Task: estimate the MACE-MPA-0 (machine-learned potential) result for PtNiGeSi in Pmn21.
Answer: V/N 14.5 A^3/atom

Task: estimate the GGA-PBEsol result for WMoGe2Si2 in Cm (+1% biaxial strain in the (001) plane).
Answer: V/N 14.4 A^3/atom

Q: What does GGA-PBEsol give for Ru4GePb in P-6 (remark: doubtful: it includes the strain energy of another functional's geometry)?
A: The E_f is 0.48 eV per atom.

Q: What does MEAM (force field) give for Pd in Fm-3m (biaxially strained by -2% in the (001) plane)?
A: The elastic strain energy is 6.125 meV atom⁻¹ and the average in-plane normal stress (+ tensile, − compressive) is -3.533 GPa.